Relaxed structures from a DFT study of interstitial O in a stack of amorphous Al2O3 between TiN(001) electrodes with 5.2 more O per nm²

They can include metastable forms and reference structures, such as a clean host or a free molecule. Learned potentials proposed many of the starting structures, and made any amorphous part.

A periodic cell (Al68N65O115Ti65), relaxed in r2SCAN:
313
Lattice="10.79 0 0 0 10.79 0 0.1492 -0.0123 27.499" pbc="T T T"
Ti 2.267 5.029 0.04
N 4.278 5.489 0.039
Ti 8.029 8.484 0.032
N 0.934 0.542 0.107
N 5.117 1.316 0.127
N 9.27 2.175 0.092
N 2.631 2.98 0.121
N 6.763 3.824 0.096
N 0.126 4.611 0.079
N 8.439 6.355 0.078
Ti 10.581 6.849 0.056
N 5.893 7.95 0.146
N 7.585 10.459 0.107
N 1.799 7.158 0.204
N 10.084 8.841 0.152
N 3.459 9.605 0.18
N 0.543 2.573 2.137
N 8.829 4.232 2.092
N 6.343 5.896 2.123
N 7.998 8.399 2.145
N 9.663 0.097 2.167
Ti 0.939 0.532 2.206
N 3.032 0.912 2.182
Ti 5.106 1.338 2.177
N 7.172 1.745 2.156
Ti 9.254 2.132 2.173
Ti 2.643 2.973 2.193
N 4.688 3.401 2.18
Ti 6.733 3.8 2.168
Ti 0.13 4.605 2.162
N 2.206 5.057 2.154
Ti 4.289 5.476 2.21
Ti 8.402 6.323 2.159
N 10.501 6.733 2.157
Ti 1.826 7.158 2.229
N 3.859 7.551 2.21
Ti 5.881 7.97 2.18
Ti 10.089 8.858 2.23
N 1.371 9.233 2.204
Ti 3.45 9.627 2.206
N 5.514 10.047 2.175
Ti 7.583 10.48 2.194
Ti 8.826 4.231 4.246
Ti 9.652 0.091 4.301
N 0.944 0.501 4.297
Ti 3.03 0.914 4.329
N 5.104 1.328 4.307
Ti 7.172 1.746 4.287
N 9.245 2.157 4.292
Ti 0.526 2.57 4.289
N 2.611 2.986 4.297
Ti 4.7 3.399 4.309
N 6.756 3.816 4.292
N 0.115 4.645 4.278
Ti 2.197 5.054 4.277
N 4.272 5.474 4.312
Ti 6.347 5.885 4.29
N 8.416 6.307 4.283
Ti 10.482 6.72 4.264
N 1.78 7.137 4.309
Ti 3.859 7.556 4.348
N 5.929 7.969 4.308
Ti 7.998 8.385 4.265
N 10.074 8.804 4.316
Ti 1.362 9.217 4.322
N 3.442 9.63 4.311
Ti 5.519 10.052 4.311
N 7.587 10.465 4.31
N 9.654 0.082 6.44
Ti 0.917 0.503 6.394
Ti 5.124 1.333 6.429
N 7.174 1.74 6.421
Ti 9.225 2.143 6.421
N 0.521 2.571 6.411
Ti 2.607 2.99 6.406
N 4.684 3.399 6.445
Ti 6.769 3.798 6.431
N 8.829 4.224 6.397
Ti 0.098 4.633 6.38
N 2.186 5.054 6.436
Ti 4.267 5.462 6.426
N 6.345 5.889 6.445
Ti 8.431 6.307 6.403
N 10.476 6.718 6.405
Ti 1.739 7.119 6.4
Ti 5.965 7.99 6.42
N 8.003 8.385 6.417
Ti 10.043 8.799 6.425
N 1.357 9.211 6.449
Ti 3.456 9.631 6.398
N 5.517 10.048 6.448
N 3.02 0.911 6.464
N 3.86 7.552 6.462
Ti 7.587 10.467 6.453
N 0.942 0.484 8.447
N 2.598 2.977 8.441
N 1.759 7.118 8.411
N 5.082 1.351 8.493
N 9.247 2.111 8.475
N 6.757 3.802 8.461
N 0.126 4.654 8.453
N 4.244 5.472 8.502
N 8.39 6.288 8.462
N 5.937 7.982 8.492
N 10.089 8.811 8.466
N 3.42 9.62 8.498
N 7.589 10.466 8.504
Ti 2.976 0.901 8.623
Ti 3.857 7.6 8.594
Ti 0.52 2.576 8.74
Ti 2.125 5.062 8.7
Ti 6.409 5.888 8.671
Ti 1.37 9.197 8.653
Ti 9.698 0.104 8.85
Ti 4.665 3.345 8.789
Ti 8.832 4.196 8.797
Ti 10.474 6.685 8.794
Ti 5.507 10.061 8.829
Ti 7.178 1.722 8.937
Ti 7.99 8.408 8.874
O 0.604 2.582 10.462
O 4.523 3.626 10.546
O 8.914 4.118 10.483
O 2.369 5.175 10.523
O 6.077 5.773 10.46
O 10.466 6.935 10.495
O 3.754 7.341 10.471
O 8.356 8.462 10.536
O 1.267 8.954 10.505
O 2.882 0.92 10.564
O 7.132 1.686 10.634
O 5.35 10.207 10.553
O 9.926 10.635 10.608
Al 4.221 5.562 10.688
Al 10.149 8.679 10.961
Al 2.468 8.086 11.492
Al 4.07 0.047 11.56
Al 1.783 1.952 11.575
Al 6.479 5.053 12.073
O 2.572 3.357 12.322
Al 9.161 4.283 12.25
Al 1.709 5.015 12.26
O 3.456 9.331 12.309
Al 9.948 0.14 12.492
Al 7.267 1.767 12.473
O 6.274 3.331 12.501
O 4.69 5.356 12.48
O 8.025 5.558 12.491
O 1.887 6.817 12.532
O 8.122 0.098 12.596
O 0.894 0.893 12.639
Al 4.432 3.259 12.556
O 10.827 4.633 12.607
O 10.328 9.155 12.646
O 4.419 1.335 12.693
O 8.919 2.506 12.745
O 5.953 8.884 13.716
Al 4.219 8.786 13.828
Al 7.269 10.126 13.928
O 6.486 1.149 14.112
O 8.342 8.512 14.161
O 1.88 5.036 14.261
Al 10.195 8.464 14.297
O 10.048 0.567 14.357
Al 1.092 1.141 14.44
O 4.228 3.815 14.371
Al 1.865 6.953 14.423
O 3.768 7.17 14.36
Al 9.501 2.436 14.457
O 9.081 4.221 14.494
Al 10.83 4.745 14.473
Al 4.638 5.559 14.5
O 10.578 6.678 14.51
O 1.44 8.723 14.483
Al 4.424 1.044 14.565
O 2.766 1.75 14.564
O 6.445 5.966 14.599
O 0.475 2.855 14.674
Al 6.918 7.676 14.655
Al 2.531 3.45 14.911
O 3.833 10.116 14.907
Al 7.799 4.998 15.396
Al 2.294 9.603 15.739
O 7.454 10.332 15.771
Al 9.217 0.055 15.926
O 8.653 1.823 15.873
Al 6.856 1.914 15.937
O 1.349 0.263 15.976
O 9.989 9.178 15.996
O 5.12 1.507 16.127
O 6.898 3.759 16.221
O 1.527 6.815 16.205
Al 10.518 6.519 16.338
O 6.236 7.976 16.327
O 10.736 4.772 16.392
O 4.433 5.586 16.387
O 8.657 6.279 16.363
O 2.309 3.594 16.738
O 2.975 8.689 17.139
Al 7.026 9.366 17.191
Al 5.495 6.657 17.255
Al 0.629 3.609 17.464
Al 3.545 4.566 17.536
O 10.847 1.957 17.62
O 9.082 0.013 17.736
Al 1.375 0.727 17.747
O 6.905 1.835 17.85
Al 1.841 7.34 17.813
O 3.215 0.99 17.91
Al 5.001 1.58 17.893
O 10.625 7.404 17.944
Al 9.961 9.2 17.861
Al 6.872 3.735 18.113
O 6.754 5.736 18.086
Al 8.264 6.654 18.06
O 8.218 8.418 18.097
O 0.88 9.795 18.074
O 4.777 3.438 18.228
Al 9.033 1.715 18.337
Al 4.161 9.115 18.323
O 5.722 10.002 18.253
O 8.729 3.535 18.382
O 2.551 5.758 18.444
O 4.749 7.464 18.628
O 0.412 3.953 19.285
O 9.213 6.119 19.502
O 1.44 0.781 19.693
Al 3.198 1.022 19.706
O 5.01 1.176 19.734
Al 9.485 4.375 19.704
O 1.57 7.674 19.654
Al 1.265 9.747 19.819
O 3.4 9.817 19.761
O 6.621 3.784 19.898
Al 10.537 7.361 19.895
O 10.127 9.193 19.936
O 9.275 1.305 20.123
Al 4.825 3.536 20.204
O 4.397 5.31 20.163
Al 2.828 6.244 20.192
Al 5.82 10.321 20.155
O 3.117 2.772 20.29
Al 5.293 6.882 20.311
O 6.248 8.491 20.462
Al 1.542 3.446 20.593
Al 8.975 10.362 20.971
O 7.203 0.14 21.149
O 1.835 5.115 21.165
O 3.773 7.486 21.183
O 8.96 3.896 21.35
O 6.666 6.186 21.381
Al 6.991 4.335 21.532
O 1.684 9.692 21.532
O 10.658 6.869 21.64
Al 3.426 9.173 21.645
Al 9.727 2.102 21.696
Al 7.136 7.858 21.823
O 4.879 10.212 21.767
O 0.626 2.704 21.907
O 5.439 3.387 21.959
O 8.637 8.735 21.994
O 9.989 0.298 22.287
Al 0.919 5.743 22.486
Al 6.05 0.441 22.591
Al 0.731 10.397 22.837
Al 9.849 7.827 22.908
O 7.329 4.581 23.3
O 9.065 2.419 23.402
O 1.731 0.936 23.52
O 4.757 1.372 23.454
O 2.026 6.633 23.503
O 6.456 7.79 23.477
O 3.18 9.414 23.513
Al 1.325 2.725 23.639
Al 4.6 3.313 23.552
O 2.819 3.682 23.579
Al 9.037 4.276 23.617
O 10.917 4.589 23.608
O 0.356 8.812 23.59
O 8.986 6.507 23.698
O 4.764 5.273 23.773
O 7.313 10.643 23.759
Al 6.346 5.976 23.862
Al 3.377 0.348 24.005
Al 2.074 8.239 24.305
Al 8.522 1.056 24.411
Al 3.177 5.578 24.394
Al 6.937 9.084 24.61
O 9.7 0.23 25.437
O 0.687 2.866 25.417
O 4.877 3.31 25.413
O 3.576 7.261 25.384
O 9.18 4.526 25.499
Al 0.295 4.761 25.486
Al 8.729 6.493 25.473
O 7.431 1.8 25.576
O 6.885 6.043 25.565
O 8.206 8.318 25.603
O 5.63 9.712 25.584
O 3.264 0.777 25.673
O 2.086 5.079 25.699
O 10.602 6.56 25.733
O 1.626 9.129 25.735
Ti 4.863 3.366 27.117
Ti 3.909 7.519 27.126
Ti 9.826 0.099 27.19
Ti 7.298 1.711 27.296
Ti 0.716 2.509 27.254
Ti 5.605 9.984 27.323
Ti 3.205 0.914 27.373
Ti 6.441 5.923 27.389
Ti 1.525 9.267 27.432
Ti 8.933 4.148 27.482

A periodic cell (Al68N65O115Ti65), relaxed in r2SCAN:
313
Lattice="10.79 0 0 0 10.79 0 0.1492 -0.0123 27.499" pbc="T T T"
Ti 8.794 4.167 0.02
N 0.949 0.561 0.125
N 5.13 1.333 0.138
N 9.283 2.193 0.12
N 2.648 2.997 0.136
N 6.78 3.837 0.127
N 0.141 4.629 0.103
Ti 2.287 5.047 0.065
N 4.291 5.506 0.051
N 8.46 6.37 0.103
Ti 10.597 6.861 0.079
Ti 8.047 8.505 0.058
N 7.599 10.477 0.123
N 1.812 7.178 0.215
N 5.907 7.968 0.158
N 10.096 8.858 0.172
N 3.47 9.618 0.178
N 8.85 4.253 2.123
N 6.362 5.917 2.139
N 9.683 0.118 2.184
Ti 0.961 0.553 2.222
N 3.051 0.932 2.186
Ti 5.123 1.357 2.196
N 7.193 1.766 2.187
Ti 9.275 2.151 2.206
N 0.564 2.594 2.157
Ti 2.664 2.99 2.212
N 4.707 3.423 2.198
Ti 6.748 3.819 2.203
Ti 0.153 4.625 2.188
N 2.224 5.078 2.173
Ti 4.306 5.497 2.225
Ti 8.426 6.346 2.185
N 10.52 6.754 2.18
Ti 1.839 7.181 2.246
N 3.876 7.572 2.208
Ti 5.899 7.992 2.194
N 8.017 8.42 2.16
Ti 10.106 8.881 2.247
N 1.389 9.255 2.211
Ti 3.468 9.651 2.215
N 5.531 10.068 2.184
Ti 7.601 10.5 2.221
Ti 9.686 0.114 4.319
N 0.972 0.524 4.323
Ti 3.056 0.934 4.323
N 5.124 1.353 4.318
Ti 7.193 1.766 4.33
N 9.275 2.179 4.308
Ti 0.563 2.597 4.31
N 2.637 3.01 4.321
Ti 4.714 3.424 4.327
N 6.778 3.843 4.311
Ti 8.858 4.26 4.3
N 0.144 4.672 4.3
Ti 2.222 5.088 4.298
N 4.294 5.502 4.337
Ti 6.361 5.915 4.295
N 8.438 6.334 4.307
Ti 10.514 6.748 4.295
N 1.804 7.164 4.338
Ti 3.871 7.582 4.335
N 5.948 7.992 4.319
Ti 8.022 8.41 4.279
N 10.099 8.829 4.341
Ti 1.385 9.237 4.318
N 3.46 9.65 4.324
Ti 5.535 10.068 4.324
N 7.612 10.486 4.329
Ti 0.975 0.512 6.442
Ti 5.123 1.369 6.428
Ti 9.291 2.145 6.416
N 0.564 2.597 6.433
Ti 2.637 3.004 6.441
Ti 6.774 3.856 6.421
N 8.864 4.259 6.442
Ti 0.155 4.674 6.403
Ti 8.441 6.383 6.419
N 10.504 6.755 6.447
Ti 1.778 7.179 6.443
Ti 5.97 7.981 6.446
N 8.028 8.413 6.425
N 1.375 9.237 6.441
Ti 3.445 9.652 6.433
N 5.54 10.072 6.436
Ti 7.638 10.458 6.435
N 9.694 0.102 6.458
N 3.051 0.936 6.471
N 7.205 1.764 6.473
N 4.71 3.431 6.462
N 2.217 5.092 6.471
Ti 4.289 5.503 6.469
N 6.369 5.919 6.462
N 3.878 7.578 6.454
Ti 10.087 8.84 6.471
N 3.413 9.655 8.44
N 1.016 0.518 8.493
N 5.13 1.391 8.478
N 9.289 2.161 8.45
N 2.645 2.996 8.47
N 6.801 3.844 8.486
N 0.165 4.682 8.467
N 4.293 5.494 8.53
N 8.403 6.343 8.507
N 1.77 7.161 8.477
N 5.977 7.994 8.464
N 10.079 8.829 8.537
N 7.629 10.496 8.547
Ti 8.886 4.215 8.589
Ti 7.216 1.77 8.726
Ti 2.141 5.118 8.739
Ti 5.546 10.086 8.677
Ti 3.047 0.909 8.776
Ti 0.587 2.591 8.803
Ti 4.69 3.383 8.822
Ti 6.442 5.916 8.784
Ti 10.476 6.791 8.803
Ti 3.883 7.643 8.793
Ti 9.733 0.118 8.897
Ti 1.391 9.22 8.897
Ti 7.96 8.444 9.034
O 5.208 10.112 10.327
O 9.014 4.068 10.426
O 0.768 2.579 10.52
O 10.334 6.661 10.544
O 3.971 7.348 10.479
O 9.973 0.198 10.604
O 7.244 1.931 10.596
O 4.574 3.655 10.586
O 2.429 5.205 10.556
O 6.149 5.827 10.604
O 1.502 9.102 10.597
O 3.154 0.993 10.665
Al 4.271 5.583 10.744
O 7.672 8.467 10.743
Al 9.669 5.376 11.491
Al 1.964 1.944 11.637
Al 7.829 3.447 11.643
Al 4.475 0.063 11.759
Al 7.584 0.878 12.01
Al 1.834 5.076 12.291
O 8.137 5.305 12.274
Al 1.791 8.639 12.32
O 2.634 3.394 12.419
Al 7.257 9.091 12.399
O 3.465 9.49 12.39
O 6.218 10.653 12.394
Al 10.312 10.658 12.38
O 6.312 3.644 12.548
O 0.105 4.707 12.513
Al 6.414 5.478 12.463
O 8.567 10.33 12.528
O 8.641 2.198 12.618
Al 4.504 3.358 12.619
O 4.568 5.417 12.557
O 1.918 6.858 12.611
O 1.114 0.786 12.667
O 10.832 9.004 12.761
O 4.468 1.509 12.922
O 5.85 8.329 13.367
O 8.252 7.992 13.597
Al 4.157 8.661 13.792
Al 9.934 8.192 14.039
Al 9.361 2.349 14.225
O 10.08 0.548 14.269
O 1.848 4.997 14.318
O 2.011 8.682 14.286
Al 10.757 4.639 14.376
O 6.498 5.914 14.388
O 10.541 6.573 14.437
Al 1.023 1.126 14.476
O 4.275 3.824 14.473
O 9.004 4.108 14.481
Al 1.991 6.859 14.462
O 3.826 7.061 14.547
Al 4.235 1.012 14.632
O 0.334 2.809 14.551
Al 4.694 5.538 14.641
O 2.67 1.773 14.739
Al 6.905 7.986 14.751
Al 2.58 3.491 14.96
O 4.056 10.055 14.991
O 8.156 1.561 15.271
Al 7.827 5.05 15.317
O 7.332 9.724 15.45
Al 8.875 10.655 15.467
O 9.856 9.018 15.661
Al 2.474 9.563 15.711
O 1.372 0.095 15.923
O 5.25 1.505 15.987
Al 6.822 2.215 16.088
O 1.444 6.947 16.167
O 6.929 3.936 16.321
O 8.62 6.316 16.305
Al 10.485 6.494 16.255
O 10.711 4.753 16.361
O 6.126 7.848 16.368
O 4.487 5.495 16.505
O 2.285 3.593 16.787
Al 6.941 9.329 17.124
O 2.893 8.735 17.234
O 8.917 0.008 17.34
Al 0.578 3.577 17.442
Al 5.492 6.59 17.378
O 10.798 1.899 17.521
Al 9.839 9.178 17.508
Al 3.526 4.533 17.643
Al 1.339 0.648 17.66
O 3.264 0.891 17.834
O 6.941 1.875 17.841
Al 1.742 7.38 17.814
Al 5.051 1.468 17.871
O 10.49 7.415 17.857
Al 8.327 6.676 18.039
O 8.18 8.443 18.029
O 0.628 9.802 18.046
O 5.689 10.096 18.137
O 4.789 3.357 18.211
Al 6.897 3.81 18.206
O 6.809 5.765 18.205
Al 9.032 1.612 18.308
Al 4.175 9.133 18.323
O 8.744 3.477 18.375
O 2.474 5.803 18.413
O 4.726 7.484 18.659
O 0.405 3.893 19.26
O 9.232 6.089 19.493
O 1.453 0.714 19.558
Al 3.199 0.989 19.648
O 1.462 7.719 19.62
O 5.016 1.226 19.746
Al 9.491 4.339 19.698
Al 0.952 9.784 19.817
O 3.675 9.87 19.838
O 6.602 3.757 19.937
Al 10.461 7.379 19.933
O 9.253 1.195 20.067
O 4.346 5.275 20.055
O 10.023 9.17 20.078
O 3.069 2.738 20.234
Al 4.808 3.452 20.203
Al 2.773 6.244 20.163
Al 5.245 6.863 20.323
Al 5.673 10.303 20.252
O 6.198 8.493 20.482
Al 1.521 3.442 20.598
Al 8.876 10.312 21.049
O 1.792 5.119 21.145
O 7.131 0.141 21.19
O 3.703 7.466 21.166
O 8.929 3.833 21.307
O 6.606 6.176 21.38
O 1.663 9.749 21.444
Al 6.949 4.331 21.565
Al 9.687 2.079 21.682
O 10.616 6.849 21.662
Al 3.385 9.174 21.654
O 0.592 2.676 21.876
Al 7.054 7.845 21.866
O 4.87 10.164 21.922
O 5.377 3.413 21.968
O 8.552 8.712 22.077
O 9.961 0.291 22.279
Al 0.903 5.732 22.505
Al 6.038 0.432 22.68
Al 0.723 10.392 22.822
Al 9.805 7.803 22.938
O 7.316 4.576 23.312
O 9.055 2.418 23.408
O 1.694 0.944 23.514
O 4.732 1.391 23.477
O 2.78 3.664 23.547
O 2 6.642 23.512
O 6.42 7.762 23.526
O 3.066 9.427 23.498
Al 1.283 2.733 23.646
Al 4.548 3.321 23.575
O 10.909 4.56 23.615
O 0.325 8.81 23.559
Al 9.022 4.273 23.684
O 8.98 6.467 23.734
O 4.739 5.282 23.798
O 7.327 10.644 23.803
Al 6.33 5.955 23.935
Al 3.338 0.359 24.01
Al 2.012 8.246 24.332
Al 3.179 5.661 24.447
Al 8.525 1.069 24.453
Al 6.941 9.071 24.642
O 0.685 2.873 25.441
O 4.867 3.324 25.426
O 3.554 7.296 25.394
O 9.714 0.247 25.46
O 9.189 4.519 25.533
Al 0.308 4.76 25.517
Al 8.733 6.493 25.518
O 7.437 1.831 25.599
O 6.899 6.029 25.607
O 8.221 8.315 25.615
O 5.632 9.722 25.593
O 3.248 0.782 25.678
O 2.097 5.082 25.712
O 10.613 6.562 25.747
O 1.577 9.152 25.745
Ti 4.874 3.379 27.133
Ti 9.839 0.119 27.217
Ti 3.917 7.545 27.154
Ti 7.31 1.727 27.324
Ti 0.732 2.523 27.286
Ti 5.62 10 27.337
Ti 3.22 0.929 27.384
Ti 6.449 5.938 27.447
Ti 1.532 9.285 27.451

A periodic cell (Al68N65O114Ti65), relaxed in r2SCAN:
312
Lattice="10.79 0 0 0 10.79 0 0.1492 -0.0123 27.499" pbc="T T T"
Ti 6.292 5.951 -0.003
Ti 8.797 4.168 0.087
Ti 2.284 5.055 0.1
N 4.284 5.518 0.089
N 8.457 6.372 0.148
Ti 10.596 6.864 0.126
Ti 8.049 8.506 0.1
N 0.949 0.559 0.16
N 5.123 1.33 0.176
N 9.284 2.192 0.164
N 2.647 2.994 0.175
N 6.771 3.841 0.173
N 0.141 4.628 0.151
N 5.905 7.967 0.213
N 10.096 8.861 0.209
N 3.465 9.614 0.223
N 7.593 10.477 0.165
N 1.822 7.179 0.252
N 9.682 0.12 2.228
N 3.049 0.934 2.236
Ti 5.117 1.357 2.24
N 7.189 1.768 2.222
Ti 9.276 2.152 2.248
N 0.564 2.596 2.214
N 4.703 3.426 2.249
Ti 6.742 3.819 2.244
N 8.848 4.255 2.169
Ti 0.157 4.628 2.233
N 2.225 5.08 2.222
N 6.358 5.922 2.193
Ti 8.424 6.351 2.231
N 10.523 6.757 2.221
Ti 5.889 7.997 2.246
N 8.015 8.424 2.211
N 5.529 10.069 2.241
Ti 0.963 0.554 2.264
Ti 2.664 2.994 2.253
Ti 4.301 5.503 2.28
Ti 1.848 7.185 2.291
N 3.876 7.575 2.288
Ti 10.114 8.885 2.293
N 1.39 9.256 2.253
Ti 3.462 9.646 2.26
Ti 7.599 10.504 2.264
Ti 8.858 4.268 4.32
Ti 10.511 6.751 4.332
Ti 8.021 8.413 4.338
Ti 9.681 0.121 4.363
N 0.97 0.527 4.359
Ti 3.054 0.937 4.388
N 5.126 1.358 4.363
Ti 7.194 1.778 4.36
N 9.271 2.188 4.355
Ti 0.56 2.606 4.38
N 2.638 3.015 4.367
Ti 4.713 3.427 4.38
N 6.779 3.849 4.359
N 0.143 4.678 4.354
Ti 2.221 5.087 4.354
N 4.295 5.504 4.392
Ti 6.368 5.92 4.357
N 8.44 6.34 4.355
N 1.802 7.167 4.385
Ti 3.875 7.581 4.424
N 5.949 7.997 4.372
N 10.099 8.834 4.38
Ti 1.386 9.241 4.375
N 3.459 9.655 4.372
Ti 5.536 10.076 4.393
N 7.611 10.494 4.368
N 9.685 0.117 6.493
Ti 0.95 0.512 6.458
N 3.051 0.939 6.516
Ti 5.144 1.375 6.47
N 7.206 1.778 6.497
Ti 9.268 2.185 6.471
N 0.561 2.609 6.518
Ti 2.647 3.016 6.483
N 4.716 3.433 6.527
Ti 6.793 3.859 6.478
N 8.864 4.272 6.48
Ti 0.126 4.697 6.46
N 2.217 5.091 6.531
Ti 4.308 5.49 6.518
N 6.378 5.932 6.533
Ti 8.459 6.358 6.463
N 10.501 6.758 6.487
Ti 1.757 7.168 6.497
N 3.884 7.579 6.549
Ti 5.985 8.007 6.481
N 8.025 8.421 6.519
Ti 10.078 8.829 6.491
N 1.378 9.24 6.507
Ti 3.465 9.656 6.467
N 5.543 10.08 6.534
Ti 7.629 10.492 6.474
N 0.98 0.529 8.515
N 5.126 1.371 8.545
N 9.297 2.194 8.515
N 2.642 2.994 8.532
N 6.796 3.872 8.523
N 1.758 7.144 8.511
N 0.151 4.708 8.561
N 4.337 5.49 8.617
N 8.421 6.369 8.558
N 5.974 8.034 8.56
N 10.059 8.839 8.555
N 3.477 9.645 8.552
N 7.617 10.484 8.557
Ti 3.042 0.911 8.695
Ti 0.593 2.571 8.697
Ti 2.114 5.111 8.746
Ti 3.909 7.649 8.671
Ti 7.218 1.784 8.822
Ti 8.868 4.254 8.808
Ti 6.472 5.941 8.779
Ti 1.364 9.23 8.808
Ti 5.548 10.102 8.751
Ti 9.716 0.136 8.902
Ti 4.732 3.369 8.86
Ti 7.972 8.495 8.895
Ti 10.421 6.804 8.98
O 7.179 1.808 10.537
O 3.841 7.315 10.545
O 1.437 8.986 10.518
O 9.861 0.195 10.605
O 3.022 0.833 10.575
O 0.678 2.631 10.619
O 8.913 4.206 10.553
O 2.451 5.163 10.563
O 4.709 3.65 10.661
Al 4.306 5.508 10.697
O 6.241 6.019 10.677
O 10.135 6.963 10.714
O 5.557 10.151 10.676
O 7.858 8.615 10.852
Al 10.131 3.437 11.504
Al 2.503 8.043 11.52
Al 2.058 1.903 11.669
Al 4.223 10.767 11.723
Al 9.251 8.031 11.805
Al 6.724 9.677 12.017
Al 7.492 1.773 12.249
Al 1.85 5 12.292
O 3.404 9.281 12.338
Al 10.022 0.197 12.398
O 2.676 3.402 12.41
Al 6.211 6.327 12.422
O 7.981 0.052 12.508
O 9.27 2.217 12.488
O 0.149 4.57 12.516
O 4.69 5.402 12.541
O 1.026 0.859 12.642
Al 4.641 3.243 12.648
O 1.921 6.777 12.555
O 10.303 9.202 12.6
O 4.127 1.468 12.672
O 6.375 2.821 13.045
O 6.085 8.06 12.983
O 5.436 10.351 13.226
O 8.586 7.648 13.438
Al 4.44 8.813 13.725
O 6.607 5.928 14.207
Al 10.456 8.366 14.173
O 10.078 0.547 14.269
Al 9.491 2.397 14.292
O 9.061 4.157 14.349
O 1.917 4.98 14.274
Al 4.323 0.76 14.409
Al 1.084 1.073 14.446
O 4.289 3.823 14.431
Al 10.827 4.683 14.368
O 10.702 6.577 14.446
Al 1.978 6.862 14.43
O 3.849 7.184 14.364
O 1.45 8.615 14.444
Al 4.668 5.555 14.534
Al 7.213 7.914 14.546
O 0.443 2.808 14.616
O 2.755 1.648 14.684
Al 2.595 3.383 14.844
O 3.826 9.896 15.025
O 8.165 1.614 15.155
Al 7.879 5.064 15.23
O 7.416 9.63 15.225
Al 8.852 10.683 15.413
O 9.861 9.085 15.688
Al 2.284 9.452 15.727
O 5.264 1.383 15.798
Al 6.738 2.288 15.835
O 1.311 0.089 15.938
O 6.203 7.779 16.112
O 6.927 3.985 16.201
O 8.668 6.344 16.226
O 1.58 6.757 16.212
O 10.683 4.744 16.332
Al 10.559 6.495 16.259
O 4.493 5.557 16.363
O 2.303 3.533 16.692
Al 6.914 9.278 16.912
O 8.812 0.032 17.254
Al 5.517 6.634 17.251
O 2.701 8.745 17.321
O 10.752 1.936 17.4
Al 0.613 3.582 17.376
Al 3.574 4.495 17.469
Al 9.823 9.245 17.514
Al 1.361 0.747 17.602
O 6.914 1.901 17.641
Al 5.148 1.251 17.7
O 3.275 0.847 17.781
O 10.571 7.542 17.782
O 5.594 10.11 17.767
Al 1.786 7.238 17.867
O 8.138 8.454 17.924
Al 8.313 6.687 17.968
O 4.837 3.423 18.145
Al 6.834 3.779 18.116
O 6.802 5.776 18.101
Al 9.034 1.623 18.179
Al 4.105 9.203 18.233
O 0.445 10.11 18.229
O 8.706 3.441 18.344
O 2.621 5.678 18.391
O 4.802 7.576 18.545
O 0.414 3.878 19.185
O 9.283 6.106 19.383
O 1.472 1.183 19.522
Al 3.284 1.067 19.57
O 5.121 1.15 19.598
Al 9.504 4.34 19.617
O 1.451 7.379 19.648
O 3.72 9.93 19.805
O 6.617 3.797 19.886
Al 10.501 7.424 19.945
Al 0.376 10.569 19.938
O 9.501 1.042 19.977
O 4.39 5.344 20.149
O 9.892 9.168 20.141
Al 4.84 3.571 20.168
Al 2.748 6.147 20.177
O 3.213 2.761 20.262
Al 5.215 6.945 20.267
Al 5.62 10.332 20.346
Al 1.533 3.262 20.483
O 6.192 8.568 20.507
O 1.79 4.971 21.138
O 3.657 7.541 21.093
O 8.933 3.768 21.22
Al 8.768 10.204 21.19
O 7.115 0.193 21.257
O 6.623 6.213 21.316
O 1.516 9.991 21.268
Al 6.97 4.354 21.525
Al 3.237 9.253 21.509
Al 9.689 2.089 21.701
O 10.557 6.792 21.67
O 0.598 2.641 21.863
Al 6.998 7.832 21.897
O 5.422 3.41 21.96
O 4.786 10.223 21.963
O 8.491 8.684 22.206
O 9.943 0.277 22.277
Al 0.888 5.66 22.448
Al 5.99 0.462 22.744
Al 0.751 10.381 22.845
Al 9.794 7.744 22.964
O 7.331 4.605 23.285
O 9.042 2.425 23.424
O 2.867 9.484 23.383
O 4.688 1.426 23.516
O 1.966 6.594 23.483
O 0.311 8.783 23.529
O 1.643 0.989 23.561
Al 1.252 2.779 23.649
Al 4.56 3.339 23.567
O 2.777 3.704 23.6
O 10.906 4.52 23.631
O 6.387 7.739 23.564
Al 9.011 4.289 23.753
O 4.738 5.27 23.804
O 8.987 6.427 23.797
O 7.292 10.656 23.849
Al 3.279 0.383 24.006
Al 6.323 5.938 23.98
Al 1.986 8.206 24.311
Al 3.134 5.576 24.406
Al 8.504 1.086 24.496
Al 6.934 9.056 24.67
O 4.864 3.335 25.448
O 3.523 7.293 25.363
O 9.694 0.253 25.494
O 0.684 2.882 25.48
O 7.426 1.85 25.642
O 9.188 4.512 25.582
Al 0.302 4.764 25.561
O 6.893 6.012 25.648
Al 8.728 6.485 25.577
O 5.619 9.687 25.632
O 3.247 0.726 25.699
O 2.088 5.092 25.748
O 8.211 8.306 25.653
O 1.577 9.113 25.75
O 10.611 6.559 25.792
Ti 3.899 7.537 27.119
Ti 4.868 3.383 27.156
Ti 9.833 0.122 27.254
Ti 0.732 2.524 27.312
Ti 3.22 0.922 27.405
Ti 7.303 1.733 27.372
Ti 5.617 9.992 27.376
Ti 1.531 9.28 27.459
